crystal, symmetry, system, theory, ¹⁷O isotropic hyperfine coupling constant [MHz], anisotropic part b of the ¹⁷O hyperfine interaction (A∥ = a_iso + 2b) [MHz], quadrupolar coupling constant χ of oxygen-17 [MHz], Voronoi spin population of the atom [electrons]
monoclinic HfO2, "P2_1/c, monoclinic", "complex formed by Zr on the Hf site and Y on the Hf site, charge +1, spin 1, about C1 symmetry, nucleus: O with 3 Hf at 2.08 to 2.36 Å and 1 O at 2.27 Å, 2.67 Å from the atom with the most spin", PBEsol on HSE06 geometries, -21.5, -25.5, -5.16, 0.470